gold (Au) [Fm3̄m], freestanding (111) thin film (t = 0.71 nm), 3 atomic layers, with 6.8 O atoms/nm² adsorbed in an ordered layer on the top face, 300 K, current along [1-21] / PBEsol + non-self-consistent spin-orbit coupling on rescaled r2SCAN geometries (remark: not checked against measurements; partly reconstructed from the ideal cut) / ballistic conductance per width G/W at -0.2 eV relative to the Fermi level: 4.90 G₀/nm / ballistic conductance per width G/W at -0.1 eV relative to the Fermi level: 4.96 G₀/nm / ballistic conductance per width G/W at +0.1 eV relative to the Fermi level: 5.18 G₀/nm / ballistic conductance per width G/W at +0.2 eV relative to the Fermi level: 5.32 G₀/nm
osmium (Os) [P6₃/mmc], freestanding (0001) thin film (t = 0.65 nm), 3 atomic layers, with 7.7 H atoms/nm² adsorbed in an ordered layer on the top face, 300 K, current along [1-100] / PBEsol + non-self-consistent spin-orbit coupling on rescaled r2SCAN geometries (remark: not checked against measurements) / ballistic conductance per width G/W at -0.2 eV relative to the Fermi level: 10.3 G₀/nm / ballistic conductance per width G/W at -0.1 eV relative to the Fermi level: 10.5 G₀/nm / ballistic conductance per width G/W at +0.1 eV relative to the Fermi level: 11.0 G₀/nm / ballistic conductance per width G/W at +0.2 eV relative to the Fermi level: 11.1 G₀/nm
Al3Ir [P63/mmc], free-standing 0.64 nm thick (11-20) film, 3 atomic layers, 300 K, current along [0001] / DFT-r2SCAN (remark: not checked against measurements) / width-normalised Sharvin conductance GSh/W: 3.38 G₀/nm / ballistic conductance per unit area: 0.409 ×10¹⁵ S/m² / ratio of ballistic conductance per cross-sectional area to that of the bulk: 1.23 / relative conductivity σ/σ_bulk (constant-τ approximation, same τ for both): 1.03
palladium silicide (Pd₂Si) [P6̄2m], freestanding (0001) thin film (t = 1.25 nm), 7 atomic layers, both faces Pd/Si-terminated and cut 1.75 Å above the next Pd/Si layer, 300 K, current along [11-20] / PBEsol + non-self-consistent spin-orbit coupling on rescaled r2SCAN geometries (remark: not checked against measurements) / width-normalised Sharvin conductance GSh/W: 4.06 G₀/nm / ballistic conductance per unit area: 0.254 ×10¹⁵ S/m² / ratio of ballistic conductance per cross-sectional area to that of the bulk: 0.727 / relative conductivity σ/σ_bulk (constant-τ approximation, same τ for both): 0.864
rhenium (Re) [P6₃/mmc], freestanding (101̄0) thin film (t = 0.48 nm), 4 atomic layers, both faces Re-terminated and cut 0.80 Å above the next layer, 300 K, current along [1-210] / PBEsol + non-self-consistent spin-orbit coupling on rescaled r2SCAN geometries (remark: not checked against measurements) / ballistic conductance per width G/W at -0.2 eV relative to the Fermi level: 7.77 G₀/nm / ballistic conductance per width G/W at -0.1 eV relative to the Fermi level: 7.53 G₀/nm / ballistic conductance per width G/W at +0.1 eV relative to the Fermi level: 8.05 G₀/nm / ballistic conductance per width G/W at +0.2 eV relative to the Fermi level: 8.50 G₀/nm
TiSi2 [Fddd], free-standing 1.24 nm thick (111) film, with a the shortest axis and c the longest, 20 atomic layers, both faces Si-terminated and cut 0.28 Å above the next Si layer, with 4.4 N atoms/nm² adsorbed in an ordered layer on the top face, 300 K, current along [1-10] / DFT-r2SCAN (remark: not checked against measurements) / width-normalised Sharvin conductance GSh/W: 6.12 G₀/nm / ballistic conductance per unit area: 0.382 ×10¹⁵ S/m² / ratio of ballistic conductance per cross-sectional area to that of the bulk: 0.615 / relative conductivity σ/σ_bulk (constant-τ approximation, same τ for both): 0.308
Ni₂Al₃ [P3̄m1], freestanding (112̄0) thin film (t = 1.2 nm), 6 atomic layers, 300 K, current along [1-100] / PBEsol on rescaled r2SCAN geometries (remark: not checked against measurements) / width-normalised Sharvin conductance GSh/W: 8.83 G₀/nm / ballistic conductance per unit area: 0.570 ×10¹⁵ S/m² / ratio of ballistic conductance per cross-sectional area to that of the bulk: 0.942 / relative conductivity σ/σ_bulk (constant-τ approximation, same τ for both): 0.625
TaC [Fm-3m], free-standing 2.9 nm thick (100) film, 13 atomic layers, 300 K, current along [011] / DFT-r2SCAN (remark: not checked against measurements) / ballistic conductance per width G/W at -0.2 eV relative to the Fermi level: 35.6 G₀/nm / ballistic conductance per width G/W at -0.1 eV relative to the Fermi level: 36.9 G₀/nm / ballistic conductance per width G/W at +0.1 eV relative to the Fermi level: 40.0 G₀/nm / ballistic conductance per width G/W at +0.2 eV relative to the Fermi level: 41.6 G₀/nm
niobium arsenide (NbAs) [I4₁md], freestanding (112) thin film (t = 1.13 nm), 10 atomic layers, unlike faces with the top one Nb-terminated, with 3.2 F atoms/nm² adsorbed in an ordered layer on the top face, 300 K, current along [11-1] / RPBE on rescaled r2SCAN geometries (remark: not checked against measurements; functionals differ widely on its moments) / width-normalised Sharvin conductance GSh/W: 2.59 G₀/nm / ballistic conductance per unit area: 0.176 ×10¹⁵ S/m² / ratio of ballistic conductance per cross-sectional area to that of the bulk: 5.52 / relative conductivity σ/σ_bulk (constant-τ approximation, same τ for both): 2.94 / relative contribution of the majority spin channel to the total ballistic conductance: 54 % / ballistic conductance ratio G/G_clean (same crystallographic direction): 0.780
osmium monosilicide (OsSi) [Pm3̄m], freestanding (110) thin film (t = 0.42 nm), 2 atomic layers, 300 K, current along [001] / DFT-r2SCAN (remark: not checked against measurements) / width-normalised Sharvin conductance GSh/W: 5.76 G₀/nm / ballistic conductance per unit area: 1.07 ×10¹⁵ S/m² / ratio of ballistic conductance per cross-sectional area to that of the bulk: 2.47 / relative conductivity σ/σ_bulk (constant-τ approximation, same τ for both): 1.00
diplatinum silicide (Pt₂Si) [I4/mmm], freestanding (001) thin film (t = 3.08 nm), 21 atomic layers, both faces Si-terminated, 300 K, current along [010] / PBEsol + non-self-consistent spin-orbit coupling on rescaled r2SCAN geometries (remark: not checked against measurements) / ballistic conductance per width G/W at -0.2 eV relative to the Fermi level: 14.8 G₀/nm / ballistic conductance per width G/W at -0.1 eV relative to the Fermi level: 15.4 G₀/nm / ballistic conductance per width G/W at +0.1 eV relative to the Fermi level: 13.7 G₀/nm / ballistic conductance per width G/W at +0.2 eV relative to the Fermi level: 14.3 G₀/nm
Ru2Al3 [I4/mmm], free-standing 2.14 nm thick (001) film, 15 atomic layers, both faces Al-terminated and cut 1.26 Å above the next Ru layer, 300 K, current along [010] / RPBE on rescaled r2SCAN geometries (remark: not checked against measurements) / width-normalised Sharvin conductance GSh/W: 13.3 G₀/nm / ballistic conductance per unit area: 0.474 ×10¹⁵ S/m² / ratio of ballistic conductance per cross-sectional area to that of the bulk: 0.992 / relative conductivity σ/σ_bulk (constant-τ approximation, same τ for both): 1.04
niobium disilicide (NbSi₂) [P6₂22], freestanding (101̄0) thin film (t = 0.79 nm), 11 atomic layers, both faces Si-terminated and cut 0.66 Å above the next Si layer, 300 K, current along [1-210] / DFT-r2SCAN (remark: not checked against measurements) / ballistic conductance per width G/W at -0.2 eV relative to the Fermi level: 4.03 G₀/nm / ballistic conductance per width G/W at -0.1 eV relative to the Fermi level: 2.88 G₀/nm / ballistic conductance per width G/W at +0.1 eV relative to the Fermi level: 2.23 G₀/nm / ballistic conductance per width G/W at +0.2 eV relative to the Fermi level: 2.22 G₀/nm
tungsten carbide (WC) [P6̄m2], freestanding (0001) thin film (t = 1.28 nm), 9 atomic layers, both faces W-terminated, with 6.8 Cl atoms/nm² adsorbed in an ordered layer on the top face, 300 K, current along [11-20] / RPBE on rescaled r2SCAN geometries (remark: not checked against measurements; the adsorbed atoms are so close that they probably repel and overlap) / ballistic conductance per width G/W at -0.2 eV relative to the Fermi level: 5.48 G₀/nm / ballistic conductance per width G/W at -0.1 eV relative to the Fermi level: 5.52 G₀/nm / ballistic conductance per width G/W at +0.1 eV relative to the Fermi level: 5.76 G₀/nm / ballistic conductance per width G/W at +0.2 eV relative to the Fermi level: 6.32 G₀/nm
Al₃Hf [I4/mmm], freestanding (101) thin film (t = 2.96 nm), D022 structure, 33 atomic layers, both faces Al-terminated and cut 0.90 Å above the next Al layer, 300 K, current along [1-1-1] / DFT-r2SCAN (remark: not checked against measurements; partly reconstructed from the ideal cut) / ballistic conductance per width G/W at -0.2 eV relative to the Fermi level: 17.5 G₀/nm / ballistic conductance per width G/W at -0.1 eV relative to the Fermi level: 16.2 G₀/nm / ballistic conductance per width G/W at +0.1 eV relative to the Fermi level: 13.7 G₀/nm / ballistic conductance per width G/W at +0.2 eV relative to the Fermi level: 12.4 G₀/nm
Pd₂Al₃ [P3̄m1], freestanding (0001) thin film (t = 1.03 nm), 10 atomic layers, both faces Al-terminated and cut 1.02 Å above the next Pd layer, 300 K, current along [11-20] / PBEsol on rescaled r2SCAN geometries (remark: not checked against measurements) / ballistic conductance per width G/W at -0.2 eV relative to the Fermi level: 7.87 G₀/nm / ballistic conductance per width G/W at -0.1 eV relative to the Fermi level: 6.93 G₀/nm / ballistic conductance per width G/W at +0.1 eV relative to the Fermi level: 6.99 G₀/nm / ballistic conductance per width G/W at +0.2 eV relative to the Fermi level: 7.01 G₀/nm